GeSiAsP (space group P3m1, #156) | r²SCAN and r²SCAN+rVV10 | total (electronic + ionic) dielectric constant: 10.5
BaZnAsF (space group P4/nmm, #129) | r²SCAN | total (electronic + ionic) dielectric constant: 16.4